DFT results

Crystal	Case	Functional	Remark	Isotropic ¹¹⁹Sn hyperfine coupling a [MHz]	Axial ¹¹⁹Sn hyperfine coupling b (A∥ = a + 2b) [MHz]
rutile SnO₂	Ca substituting for Sn, charge -1, spin 1/2, about Cs symmetry, nucleus: Sn with 6 O at 2.06 to 2.08 Å, 3.58 Å from the atom with the most spin	HSE	the isotropic part lacks core polarization	11.9	-0.49